Computed values

Compound  Symmetry  System  Method  Remark  Result
In4AlAs5  I-4m2  (100) surface, 6.4 Å film  DFT-PBEsol  -  surface energy 0.6 J/m2
monoclinic YCI  C2/m, #12  isolated sheet, layer count 2  r2SCAN+rVV10  -  density of states within about 0.2 eV of the Fermi level 0.299 states/eV per atom
rhombohedral Al6As  R-3m, #166  germanium-for-aluminum substitution (next to 5 Al and 1 As), 8.33% Ge substitution  DFT-PBE  doubtful: the average over energy may be far from the value at the Fermi level itself, and can even change the other way  density of states within about 0.4 eV of the Fermi level 0.259 states/eV per atom
orthorhombic PtHfSi  Pnma, #62  (010) facet, film thickness 5.8 Å  PET-OMat-S (machine-learned potential)  -  surface energy 2.1 J/m2